Ca18B7N7F36 (P3) | PBE0 | DFT-PBE0 energy gap E$_{g}$: 6.64 eV